Relaxed structures from a DFT study of Fe on Ga's site next to a vacancy of N in GaN (P63mc)

They can include metastable forms and reference structures, such as a clean host or a free molecule. Learned potentials proposed many of the starting structures, and made any amorphous part.

A periodic cell (FeGa77N77, charge -1, net moment 3 μB), relaxed in HSE06:
155
Lattice="11.1438 -2.7574 5.1846 -1.592 -8.2721 10.3692 6.3679 -5.5148 -10.3692" pbc="T T T"
N 7.963 -6.454 -8.414
Ga 6.368 -7.358 -7.782
N 4.789 -4.588 -5.884
N 6.366 -7.361 -5.825
N 9.55 -7.353 -5.823
N 12.724 -7.353 -5.82
Ga 6.362 -9.195 -5.169
Ga 9.549 -9.191 -5.184
Ga 4.779 -6.422 -5.213
Ga 7.954 -6.422 -5.214
Ga 11.141 -6.434 -5.184
N 3.189 -3.678 -3.25
N 6.36 -9.198 -3.215
N 9.55 -9.191 -3.23
N 12.733 -9.193 -3.23
N 15.915 -9.209 -3.226
N 4.776 -6.429 -3.249
N 7.958 -6.429 -3.249
N 11.141 -6.433 -3.228
N 6.368 -3.676 -3.249
Ga 15.99 -7.314 -2.703
Ga 7.957 -10.112 -2.585
Ga 11.142 -10.111 -2.592
Ga 14.326 -10.111 -2.589
Ga 6.366 -7.353 -2.6
Ga 12.738 -7.354 -2.592
Ga 9.547 -7.35 -2.599
Ga 4.777 -4.595 -2.603
Ga 7.958 -4.594 -2.6
Ga 4.777 -10.135 -2.513
N 6.377 -12.873 -0.577
N 4.776 -10.1 -0.576
N 7.968 -10.107 -0.636
N 11.147 -10.111 -0.638
N 14.327 -10.115 -0.634
N 12.736 -7.354 -0.638
N 3.18 -7.341 -0.641
N 6.377 -7.34 -0.645
N 9.555 -7.349 -0.642
N 4.781 -4.596 -0.645
N 7.966 -4.588 -0.642
N 11.143 -4.589 -0.636
N 3.194 -1.85 -0.645
Ga 7.954 -11.955 -0.002
Ga 11.149 -11.952 0
Ga 14.336 -11.953 0.016
Ga 3.192 -9.194 0
Ga 6.361 -9.193 -0.003
Ga 9.552 -9.191 -0.002
Ga 12.738 -9.192 0
Ga 4.779 -6.437 -0.006
Ga 7.962 -6.429 -0.002
Ga 11.146 -6.429 -0.002
Ga 14.341 -6.436 -0.03
Ga 3.187 -3.679 -0.003
Ga 6.37 -3.676 -0.002
Ga 1.595 -0.912 -0.002
Fe 4.776 -11.948 0.455
N 9.557 -14.709 1.951
N 14.338 -11.956 1.97
N 7.974 -11.944 1.954
N 11.148 -11.95 1.954
N 3.168 -9.178 1.957
N 6.382 -9.179 1.953
N 9.559 -9.187 1.953
N 12.738 -9.192 1.954
N 1.589 -6.431 1.956
N 4.776 -6.432 1.952
N 7.963 -6.428 1.953
N 11.146 -6.431 1.952
N 3.185 -3.68 1.955
N 6.37 -3.676 1.953
N 9.555 -3.664 1.968
Ga 6.297 -12.83 2.479
Ga 4.775 -10.188 2.479
Ga 9.55 -12.871 2.591
Ga 12.74 -12.869 2.601
Ga 7.962 -10.109 2.582
Ga 11.146 -10.111 2.591
Ga 14.334 -10.113 2.591
Ga 3.185 -7.352 2.595
Ga 6.367 -7.353 2.591
Ga 9.553 -7.35 2.591
Ga 12.741 -7.351 2.585
Ga 1.591 -4.596 2.597
Ga 4.778 -4.595 2.592
Ga 7.966 -4.59 2.598
Ga 11.145 -4.591 2.6
Ga 3.187 -1.836 2.591
Ga 6.375 -1.836 2.597
N 6.352 -12.861 4.483
N 9.549 -12.869 4.545
N 1.585 -10.105 4.544
N 4.774 -10.126 4.483
N 7.961 -10.109 4.539
N 11.142 -10.109 4.546
N 6.364 -7.355 4.546
N 9.551 -7.355 4.546
N 12.736 -7.351 4.542
N 4.774 -4.595 4.548
N 7.954 -4.607 4.549
N 11.144 -4.602 4.549
N 14.32 -15.63 4.609
N 12.729 -12.863 4.55
N 3.181 -7.35 4.55
N 1.589 -4.598 4.554
Ga 12.744 -14.71 5.187
Ga 7.945 -11.953 5.153
Ga 4.775 -11.949 5.155
Ga 11.142 -11.949 5.185
Ga 3.193 -9.2 5.157
Ga 6.356 -9.202 5.154
Ga 9.549 -9.193 5.183
Ga 12.736 -9.189 5.184
Ga 1.585 -6.438 5.201
Ga 4.774 -6.434 5.186
Ga 7.957 -6.438 5.186
Ga 11.144 -6.432 5.184
Ga 6.371 -3.675 5.183
Ga 9.551 -3.668 5.187
N 12.721 -14.699 7.143
N 7.953 -11.951 7.119
N 11.135 -11.944 7.14
N 3.189 -9.195 7.121
N 6.363 -9.195 7.12
N 9.548 -9.193 7.137
N 4.775 -6.435 7.14
N 7.957 -6.439 7.141
N 11.142 -6.443 7.139
N 1.582 -6.439 7.155
Ga 9.546 -12.864 7.774
Ga 12.731 -12.864 7.772
Ga 1.593 -10.109 7.769
Ga 4.776 -10.112 7.77
Ga 7.955 -10.113 7.769
Ga 11.141 -10.108 7.781
Ga 3.179 -7.357 7.776
Ga 6.367 -7.36 7.777
Ga 9.55 -7.356 7.782
Ga -0.022 -7.341 7.856
N 4.784 -10.11 9.728
N 7.964 -10.108 9.726
N 11.141 -10.107 9.734
N 3.198 -7.355 9.728
N 6.377 -7.357 9.734
N 9.553 -7.357 9.735
Ga 7.962 -11.938 10.383
Ga 11.143 -11.941 10.383
Ga 3.185 -9.192 10.364
Ga 6.377 -9.195 10.383
Ga 9.551 -9.192 10.392
N 11.143 -11.938 12.337
N 6.381 -9.196 12.338
N 9.552 -9.192 12.338
Ga 7.983 -10.097 13.042

A periodic cell (FeGa77N77, charge +2, net moment 4 μB), relaxed in HSE06:
155
Lattice="11.1438 -2.7574 5.1846 -1.592 -8.2721 10.3692 6.3679 -5.5148 -10.3692" pbc="T T T"
N 7.957 -6.456 -8.426
Ga 6.365 -7.374 -7.764
N 6.367 -7.355 -5.822
N 9.546 -7.354 -5.83
N 12.723 -7.354 -5.826
N 4.775 -4.597 -5.842
Ga 6.37 -9.202 -5.182
Ga 4.777 -6.461 -5.169
Ga 7.956 -6.46 -5.17
Ga 11.137 -6.434 -5.19
N 6.368 -3.678 -3.26
N 6.372 -9.188 -3.228
N 9.553 -9.189 -3.234
N 12.737 -9.191 -3.234
N 15.919 -9.212 -3.241
N 4.776 -6.432 -3.232
N 7.957 -6.429 -3.234
N 11.13 -6.427 -3.239
N 3.188 -3.679 -3.233
Ga 14.294 -10.153 -2.59
Ga 4.779 -10.096 -2.605
Ga 7.965 -10.109 -2.597
Ga 11.138 -10.114 -2.595
Ga 6.368 -7.35 -2.591
Ga 9.544 -7.354 -2.592
Ga 12.683 -7.36 -2.591
Ga 4.779 -4.595 -2.595
Ga 7.958 -4.592 -2.594
Ga 15.665 -7.499 -2.524
N 6.402 -12.887 -0.622
N 4.777 -10.073 -0.622
N 7.965 -10.11 -0.639
N 11.147 -10.109 -0.643
N 14.329 -10.11 -0.643
N 9.554 -7.352 -0.642
N 12.738 -7.352 -0.644
N 3.18 -7.343 -0.639
N 6.375 -7.344 -0.64
N 4.782 -4.597 -0.646
N 7.961 -4.591 -0.645
N 11.143 -4.595 -0.639
N 3.192 -1.848 -0.639
Fe 4.777 -11.95 -0.205
Ga 14.329 -11.954 0
Ga 7.982 -11.945 -0.022
Ga 11.154 -11.946 -0.009
Ga 6.384 -9.178 -0.022
Ga 9.559 -9.188 -0.005
Ga 12.733 -9.192 0
Ga 4.778 -6.432 -0.008
Ga 7.967 -6.426 -0.009
Ga 11.14 -6.432 0
Ga 14.306 -6.42 0.016
Ga 3.188 -3.687 -0.01
Ga 6.37 -3.678 -0.002
Ga 9.551 -3.676 -0.003
Ga 1.598 -0.94 -0.022
N 7.978 -11.938 1.943
N 11.156 -11.942 1.947
N 3.164 -9.184 1.944
N 6.387 -9.187 1.943
N 12.737 -9.188 1.95
N 1.577 -6.43 1.949
N 7.972 -6.429 1.946
N 3.184 -3.694 1.946
N 9.549 -14.706 1.951
N 14.33 -11.944 1.956
N 9.553 -9.192 1.95
N 4.776 -6.441 1.95
N 11.147 -6.434 1.951
N 6.368 -3.68 1.952
N 9.553 -3.678 1.955
Ga 9.604 -12.874 2.592
Ga 12.743 -12.866 2.587
Ga 7.98 -10.101 2.604
Ga 11.149 -10.104 2.59
Ga 14.324 -10.104 2.591
Ga 9.56 -7.352 2.59
Ga 12.735 -7.353 2.591
Ga 3.162 -7.306 2.594
Ga 6.39 -7.309 2.592
Ga 1.585 -4.595 2.592
Ga 4.781 -4.599 2.59
Ga 7.962 -4.592 2.589
Ga 11.144 -4.6 2.588
Ga 3.214 -1.882 2.591
Ga 6.37 -1.844 2.588
Ga 6.621 -13.014 2.659
Ga 4.775 -9.82 2.66
N 6.368 -12.868 4.527
N 9.549 -12.866 4.54
N 12.733 -12.866 4.546
N 1.59 -10.11 4.548
N 4.775 -10.111 4.528
N 7.961 -10.11 4.546
N 11.142 -10.111 4.543
N 3.184 -7.355 4.542
N 6.365 -7.359 4.54
N 9.552 -7.355 4.543
N 12.735 -7.351 4.543
N 1.593 -4.597 4.545
N 4.775 -4.599 4.542
N 7.953 -4.605 4.544
N 11.143 -4.598 4.547
N 14.295 -15.643 4.562
Ga 12.715 -14.702 5.162
Ga 4.775 -11.95 5.17
Ga 7.98 -11.933 5.2
Ga 11.143 -11.943 5.184
Ga 14.315 -11.934 5.163
Ga 3.16 -9.181 5.201
Ga 6.39 -9.183 5.2
Ga 9.56 -9.187 5.187
Ga 12.73 -9.185 5.177
Ga 1.589 -6.432 5.186
Ga 4.776 -6.433 5.186
Ga 7.962 -6.441 5.18
Ga 11.143 -6.439 5.18
Ga 3.185 -3.683 5.184
Ga 6.364 -3.68 5.178
Ga 9.546 -3.696 5.163
N 12.717 -14.694 7.128
N 7.956 -11.947 7.137
N 11.141 -11.95 7.138
N 3.187 -9.194 7.138
N 6.365 -9.198 7.137
N 9.549 -9.194 7.138
N 7.959 -6.45 7.133
N 1.597 -6.435 7.141
N 4.779 -6.436 7.135
N 11.139 -6.433 7.137
Ga 9.547 -12.865 7.781
Ga 12.716 -12.858 7.791
Ga 1.595 -10.114 7.779
Ga 4.776 -10.115 7.777
Ga 7.961 -10.109 7.784
Ga 11.135 -10.11 7.781
Ga 0.013 -7.36 7.764
Ga 3.191 -7.353 7.776
Ga 6.363 -7.361 7.779
Ga 9.552 -7.361 7.78
N 4.779 -10.114 9.726
N 7.962 -10.109 9.735
N 11.144 -10.11 9.735
N 3.197 -7.355 9.73
N 6.373 -7.355 9.729
N 9.554 -7.354 9.735
Ga 11.134 -11.945 10.372
Ga 3.189 -9.195 10.361
Ga 6.367 -9.193 10.366
Ga 9.551 -9.192 10.372
N 11.147 -11.953 12.327
N 6.365 -9.19 12.324
N 9.553 -9.191 12.339
Ga 7.95 -10.116 12.946

A periodic cell (FeGa77N77, charge +3, net moment 5 μB), relaxed in HSE06:
155
Lattice="11.1438 -2.7574 5.1846 -1.592 -8.2721 10.3692 6.3679 -5.5148 -10.3692" pbc="T T T"
N 7.963 -6.44 -8.42
Ga 6.361 -7.358 -7.773
N 6.368 -7.353 -5.823
N 9.556 -7.357 -5.813
N 12.736 -7.351 -5.841
N 4.767 -4.603 -5.828
Ga 6.373 -9.187 -5.183
Ga 9.549 -9.196 -5.175
Ga 4.778 -6.438 -5.189
Ga 7.961 -6.447 -5.182
Ga 11.146 -6.436 -5.177
N 6.363 -9.193 -3.23
N 9.552 -9.196 -3.228
N 12.734 -9.191 -3.235
N 15.921 -9.194 -3.23
N 4.775 -6.44 -3.232
N 7.959 -6.44 -3.229
N 11.145 -6.435 -3.232
N 3.182 -3.676 -3.232
N 6.368 -3.702 -3.23
Ga 4.779 -10.109 -2.585
Ga 7.957 -10.102 -2.598
Ga 11.146 -10.104 -2.594
Ga 14.325 -10.104 -2.601
Ga 6.367 -7.359 -2.595
Ga 9.559 -7.359 -2.599
Ga 12.734 -7.355 -2.592
Ga 15.912 -7.358 -2.602
Ga 4.752 -4.613 -2.616
Ga 7.983 -4.614 -2.614
N 4.754 -4.598 -0.651
N 6.368 -12.869 -0.633
N 4.776 -10.11 -0.632
N 7.959 -10.091 -0.641
N 11.148 -10.119 -0.639
N 14.325 -10.097 -0.646
N 3.174 -7.364 -0.639
N 9.565 -7.359 -0.645
N 12.735 -7.354 -0.64
N 6.367 -7.348 -0.637
N 7.98 -4.6 -0.65
N 11.143 -4.595 -0.638
N 3.175 -1.852 -0.65
Ga 4.771 -11.94 0.015
Ga 7.922 -11.893 0.002
Ga 11.146 -11.929 0.024
Ga 14.366 -11.896 0.003
Ga 3.184 -9.199 0.015
Ga 6.36 -9.188 0.007
Ga 9.562 -9.192 -0.001
Ga 12.733 -9.185 0.001
Ga 4.755 -6.481 0.002
Ga 7.983 -6.484 0.002
Ga 11.15 -6.437 0
Ga 14.321 -6.44 -0.008
Ga 3.156 -3.691 0.023
Ga 9.575 -3.69 0.022
Ga 1.523 -0.916 0.004
Fe 6.367 -3.965 0.083
N 7.966 -11.954 1.948
N 9.555 -9.191 1.95
N 4.776 -6.429 1.948
N 7.963 -6.43 1.948
N 9.546 -14.704 1.961
N 14.325 -11.955 1.951
N 4.779 -11.948 1.972
N 11.145 -11.949 1.963
N 3.187 -9.194 1.972
N 6.367 -9.191 1.967
N 12.737 -9.193 1.953
N 1.592 -6.433 1.951
N 11.144 -6.437 1.951
N 3.18 -3.679 1.96
N 6.367 -3.676 1.952
N 9.553 -3.676 1.96
Ga 6.373 -12.873 2.588
Ga 9.558 -12.833 2.628
Ga 12.734 -12.832 2.631
Ga 4.777 -10.11 2.6
Ga 7.969 -10.107 2.585
Ga 11.146 -10.098 2.597
Ga 14.323 -10.11 2.592
Ga 9.557 -7.357 2.594
Ga 12.729 -7.358 2.59
Ga 3.178 -7.348 2.584
Ga 6.37 -7.346 2.585
Ga 1.578 -4.602 2.597
Ga 4.747 -4.608 2.616
Ga 7.987 -4.609 2.615
Ga 11.148 -4.608 2.589
Ga 3.155 -1.863 2.627
Ga 6.368 -1.836 2.597
N 6.382 -12.881 4.542
N 1.579 -10.118 4.54
N 7.977 -10.118 4.539
N 11.146 -10.113 4.546
N 9.549 -7.355 4.545
N 12.733 -7.352 4.545
N 3.186 -7.338 4.54
N 6.373 -7.337 4.538
N 1.591 -4.593 4.548
N 7.957 -4.592 4.55
N 11.127 -4.605 4.54
N 14.33 -15.625 4.561
N 9.555 -12.87 4.556
N 12.735 -12.87 4.561
N 4.779 -10.11 4.605
N 4.776 -4.595 4.551
Ga 4.778 -12.001 5.12
Ga 3.139 -9.166 5.118
Ga 6.417 -9.165 5.119
Ga 12.733 -14.708 5.192
Ga 7.964 -11.952 5.184
Ga 11.144 -11.944 5.196
Ga 9.564 -9.19 5.183
Ga 12.73 -9.193 5.184
Ga 1.597 -6.423 5.184
Ga 4.78 -6.43 5.183
Ga 7.969 -6.429 5.186
Ga 11.136 -6.443 5.188
Ga 6.365 -3.674 5.186
Ga 9.543 -3.679 5.194
N 12.732 -14.71 7.137
N 7.96 -11.949 7.141
N 11.141 -11.949 7.142
N 3.163 -9.179 7.131
N 6.391 -9.179 7.131
N 9.553 -9.191 7.14
N 1.59 -6.433 7.141
N 4.777 -6.437 7.14
N 7.96 -6.434 7.14
N 11.142 -6.435 7.139
Ga 4.777 -10.109 7.265
Ga 9.558 -12.874 7.776
Ga 12.728 -12.875 7.767
Ga 1.575 -10.121 7.755
Ga 7.98 -10.119 7.756
Ga 11.15 -10.113 7.769
Ga 0.002 -7.354 7.778
Ga 9.554 -7.352 7.773
Ga 3.183 -7.332 7.757
Ga 6.371 -7.333 7.757
N 7.969 -10.124 9.722
N 11.16 -10.118 9.726
N 9.548 -7.356 9.732
N 3.189 -7.339 9.721
N 6.362 -7.342 9.722
Ga 11.14 -11.953 10.367
Ga 9.619 -9.184 10.374
Ga 2.834 -8.99 10.503
Ga 6.718 -8.991 10.506
N 11.142 -11.948 12.325
N 6.375 -9.189 12.334
N 9.549 -9.193 12.322
Ga 7.991 -10.132 13

A periodic cell (FeGa77N77, charge +1, net moment 5 μB), relaxed in HSE06:
155
Lattice="11.1438 -2.7574 5.1846 -1.592 -8.2721 10.3692 6.3679 -5.5148 -10.3692" pbc="T T T"
N 7.964 -6.434 -8.416
Ga 6.368 -7.354 -7.778
N 6.368 -7.354 -5.824
N 9.555 -7.352 -5.827
N 12.738 -7.352 -5.824
N 4.777 -4.596 -5.817
Ga 6.367 -9.192 -5.186
Ga 4.775 -6.439 -5.187
Ga 7.96 -6.437 -5.188
Ga 11.144 -6.434 -5.183
N 6.366 -9.193 -3.231
N 9.551 -9.19 -3.233
N 12.736 -9.191 -3.233
N 15.921 -9.191 -3.231
N 4.776 -6.435 -3.231
N 7.958 -6.434 -3.232
N 11.144 -6.434 -3.231
N 3.183 -3.677 -3.23
N 6.368 -3.67 -3.208
Ga 4.776 -10.11 -2.591
Ga 7.959 -10.109 -2.595
Ga 11.144 -10.105 -2.595
Ga 14.328 -10.109 -2.595
Ga 6.368 -7.356 -2.594
Ga 9.553 -7.353 -2.594
Ga 12.736 -7.353 -2.593
Ga 15.92 -7.354 -2.592
Ga 4.765 -4.602 -2.599
Ga 7.971 -4.602 -2.6
N 6.371 -12.869 -0.639
N 4.778 -10.11 -0.638
N 7.963 -10.114 -0.639
N 11.144 -10.111 -0.64
N 14.324 -10.115 -0.639
N 3.186 -7.351 -0.638
N 6.369 -7.351 -0.639
N 9.551 -7.35 -0.639
N 12.735 -7.353 -0.639
N 4.778 -4.583 -0.641
N 7.96 -4.583 -0.642
N 11.144 -4.594 -0.639
N 3.206 -1.842 -0.641
Ga 4.776 -11.948 0
Ga 7.956 -11.947 0.002
Ga 11.144 -11.94 0.003
Ga 14.331 -11.949 0.001
Ga 3.185 -9.192 0
Ga 6.369 -9.194 0
Ga 9.552 -9.19 0
Ga 12.735 -9.19 0
Ga 4.777 -6.441 0.002
Ga 7.959 -6.441 0.002
Ga 11.144 -6.434 0
Ga 14.325 -6.435 -0.003
Ga 3.176 -3.68 0.007
Fe 6.369 -3.69 -0.003
Ga 9.56 -3.68 0.007
Ga 1.593 -0.914 0.002
N 9.562 -14.711 1.94
N 6.369 -3.668 1.936
N 7.962 -11.951 1.954
N 14.326 -11.951 1.952
N 4.777 -11.95 1.956
N 11.144 -11.947 1.952
N 3.184 -9.191 1.955
N 6.368 -9.191 1.956
N 9.551 -9.191 1.954
N 12.736 -9.192 1.954
N 1.591 -6.434 1.955
N 4.776 -6.432 1.954
N 7.959 -6.432 1.953
N 11.144 -6.434 1.954
N 3.182 -3.677 1.954
N 9.555 -3.677 1.954
Ga 6.368 -12.868 2.593
Ga 9.555 -12.861 2.592
Ga 12.734 -12.861 2.593
Ga 4.776 -10.111 2.589
Ga 7.961 -10.109 2.591
Ga 11.144 -10.106 2.593
Ga 14.326 -10.111 2.591
Ga 3.182 -7.353 2.591
Ga 6.368 -7.353 2.592
Ga 9.553 -7.353 2.592
Ga 12.733 -7.355 2.591
Ga 1.587 -4.598 2.593
Ga 4.769 -4.597 2.591
Ga 7.968 -4.598 2.592
Ga 11.148 -4.599 2.593
Ga 3.181 -1.843 2.592
Ga 6.369 -1.835 2.602
N 14.327 -15.624 4.543
N 9.554 -12.87 4.542
N 12.737 -12.87 4.543
N 7.96 -10.111 4.549
N 11.145 -10.11 4.547
N 3.182 -7.353 4.549
N 6.368 -7.353 4.549
N 9.552 -7.352 4.546
N 12.737 -7.352 4.546
N 1.591 -4.596 4.546
N 4.778 -4.593 4.542
N 7.962 -4.594 4.543
N 11.152 -4.595 4.547
N 6.367 -12.867 4.551
N 1.593 -10.109 4.55
N 4.776 -10.11 4.553
Ga 12.738 -14.705 5.188
Ga 4.775 -11.95 5.176
Ga 7.963 -11.95 5.181
Ga 11.145 -11.949 5.184
Ga 3.182 -9.189 5.173
Ga 6.37 -9.19 5.173
Ga 9.554 -9.19 5.183
Ga 12.736 -9.192 5.185
Ga 1.587 -6.433 5.183
Ga 4.775 -6.431 5.181
Ga 7.962 -6.433 5.183
Ga 11.143 -6.434 5.185
Ga 3.183 -3.676 5.182
Ga 6.37 -3.677 5.184
Ga 9.555 -3.676 5.184
N 12.737 -14.706 7.141
N 7.961 -11.949 7.138
N 11.144 -11.95 7.138
N 9.549 -9.192 7.14
N 1.591 -6.435 7.139
N 4.775 -6.431 7.136
N 7.958 -6.435 7.138
N 11.143 -6.434 7.138
N 3.187 -9.191 7.153
N 6.365 -9.191 7.152
Ga 4.776 -10.103 7.721
Ga 9.556 -12.87 7.776
Ga 12.736 -12.868 7.776
Ga 1.587 -10.116 7.772
Ga 7.966 -10.116 7.771
Ga 11.143 -10.111 7.775
Ga -0.001 -7.353 7.776
Ga 9.551 -7.352 7.775
Ga 3.184 -7.341 7.771
Ga 6.366 -7.341 7.77
N 7.938 -10.114 9.728
N 11.136 -10.11 9.731
N 3.195 -7.363 9.727
N 6.356 -7.365 9.726
N 9.548 -7.355 9.73
Ga 11.144 -11.948 10.369
Ga 3.177 -9.18 10.372
Ga 6.375 -9.181 10.371
Ga 9.551 -9.187 10.37
N 11.147 -11.949 12.325
N 6.359 -9.196 12.309
N 9.548 -9.193 12.321
Ga 7.964 -10.114 12.961

A periodic cell (FeGa77N77, net moment 4 μB), relaxed in HSE06:
155
Lattice="11.1438 -2.7574 5.1846 -1.592 -8.2721 10.3692 6.3679 -5.5148 -10.3692" pbc="T T T"
N 7.965 -6.434 -8.416
Ga 6.369 -7.354 -7.781
N 6.368 -7.356 -5.827
N 9.556 -7.352 -5.829
N 12.738 -7.343 -5.807
N 4.778 -4.598 -5.82
Ga 6.367 -9.193 -5.185
Ga 4.775 -6.44 -5.189
Ga 7.961 -6.438 -5.19
Ga 11.144 -6.432 -5.181
N 6.367 -9.194 -3.231
N 9.551 -9.192 -3.232
N 12.736 -9.192 -3.233
N 15.921 -9.192 -3.232
N 4.775 -6.441 -3.239
N 7.96 -6.44 -3.24
N 11.142 -6.433 -3.227
N 3.177 -3.675 -3.239
N 6.368 -3.68 -3.216
Ga 4.775 -10.11 -2.592
Ga 7.961 -10.11 -2.594
Ga 11.144 -10.108 -2.596
Ga 14.326 -10.111 -2.597
Ga 6.368 -7.352 -2.594
Ga 9.55 -7.354 -2.59
Ga 12.736 -7.354 -2.596
Ga 15.922 -7.354 -2.592
Ga 4.759 -4.605 -2.592
Ga 7.978 -4.605 -2.592
N 4.728 -4.598 -0.661
N 8.011 -4.599 -0.661
N 6.372 -12.868 -0.638
N 4.779 -10.11 -0.638
N 7.963 -10.115 -0.638
N 11.144 -10.112 -0.64
N 14.324 -10.118 -0.641
N 3.184 -7.354 -0.638
N 9.552 -7.356 -0.637
N 12.736 -7.354 -0.641
N 6.369 -7.348 -0.641
N 11.16 -4.592 -0.637
N 3.216 -1.839 -0.637
Fe 6.369 -3.62 -0.119
Ga 7.961 -11.952 0.002
Ga 14.325 -11.955 0.002
Ga 4.777 -11.948 -0.002
Ga 11.144 -11.943 0.002
Ga 3.186 -9.189 0
Ga 6.37 -9.185 -0.002
Ga 9.552 -9.189 0.001
Ga 12.736 -9.191 -0.001
Ga 4.778 -6.416 -0.003
Ga 7.958 -6.417 -0.003
Ga 11.143 -6.433 -0.003
Ga 14.326 -6.435 -0.004
Ga 3.178 -3.686 0.002
Ga 9.559 -3.686 0.003
Ga 1.605 -0.917 0.001
N 9.564 -14.706 1.944
N 14.325 -11.951 1.953
N 4.778 -11.949 1.954
N 7.962 -11.949 1.955
N 11.145 -11.945 1.953
N 3.186 -9.19 1.955
N 6.368 -9.19 1.954
N 9.551 -9.189 1.956
N 12.736 -9.191 1.953
N 1.59 -6.435 1.956
N 4.775 -6.43 1.953
N 7.958 -6.43 1.953
N 11.142 -6.433 1.952
N 3.179 -3.678 1.954
N 6.368 -3.651 1.972
N 9.558 -3.677 1.956
Ga 6.369 -12.868 2.592
Ga 9.556 -12.866 2.589
Ga 12.733 -12.866 2.591
Ga 4.778 -10.11 2.589
Ga 7.959 -10.107 2.592
Ga 11.143 -10.105 2.594
Ga 14.328 -10.111 2.594
Ga 12.732 -7.352 2.592
Ga 3.187 -7.349 2.591
Ga 6.367 -7.347 2.589
Ga 9.547 -7.347 2.59
Ga 1.593 -4.596 2.592
Ga 4.797 -4.58 2.575
Ga 7.94 -4.581 2.576
Ga 11.145 -4.596 2.593
Ga 6.369 -1.855 2.604
Ga 3.189 -1.843 2.585
N 14.328 -15.622 4.543
N 6.368 -12.868 4.547
N 9.554 -12.868 4.542
N 12.738 -12.868 4.545
N 4.778 -10.114 4.548
N 7.957 -10.108 4.549
N 11.143 -10.11 4.548
N 6.365 -7.356 4.55
N 9.547 -7.352 4.546
N 12.722 -7.351 4.546
N 1.59 -4.597 4.548
N 4.775 -4.596 4.545
N 7.965 -4.596 4.546
N 11.156 -4.593 4.549
N 1.6 -10.107 4.552
N 3.181 -7.357 4.552
Ga 12.737 -14.704 5.19
Ga 4.776 -11.95 5.186
Ga 7.963 -11.949 5.18
Ga 11.146 -11.949 5.184
Ga 3.192 -9.194 5.187
Ga 6.363 -9.193 5.185
Ga 9.551 -9.189 5.184
Ga 12.737 -9.19 5.183
Ga 1.588 -6.434 5.184
Ga 4.774 -6.429 5.18
Ga 7.957 -6.431 5.181
Ga 11.138 -6.434 5.185
Ga 3.187 -3.677 5.18
Ga 6.37 -3.676 5.176
Ga 9.554 -3.677 5.18
N 12.739 -14.704 7.145
N 7.968 -11.947 7.13
N 11.147 -11.949 7.138
N 9.547 -9.193 7.141
N 1.593 -6.438 7.141
N 4.775 -6.435 7.138
N 7.955 -6.439 7.139
N 11.14 -6.436 7.14
N 3.198 -9.2 7.159
N 6.356 -9.201 7.158
Ga 9.556 -12.867 7.779
Ga 12.74 -12.865 7.779
Ga 1.594 -10.117 7.777
Ga 4.777 -10.126 7.806
Ga 7.96 -10.117 7.776
Ga 11.143 -10.111 7.776
Ga -0.001 -7.354 7.776
Ga 3.187 -7.351 7.776
Ga 6.363 -7.352 7.775
Ga 9.549 -7.353 7.776
N 7.93 -10.111 9.731
N 11.134 -10.109 9.733
N 3.195 -7.366 9.732
N 6.356 -7.369 9.731
N 9.547 -7.355 9.731
Ga 11.151 -11.948 10.372
Ga 3.224 -9.203 10.367
Ga 6.328 -9.205 10.367
Ga 9.54 -9.19 10.371
N 11.151 -11.949 12.328
N 6.358 -9.192 12.314
N 9.549 -9.193 12.323
Ga 7.957 -10.115 12.956
